formula; system; functional; largest ∠C–B–O [degrees]
gaseous BMe3(OMe2)⁺; doublet, cation of: (dimethyl ether)trimethylboron; ωB97X-D3(BJ); 115